DFT results

| Compound | Space group | Method | Enthalpy of formation [eV/atom] |
|---|---|---|---|
| cristobalite-type BPO4 | I-4 | LDA | -2.57 |
| As2Br6InY3 | Fmmm | MACE-MPA-0 (machine-learned potential) | -1.35 |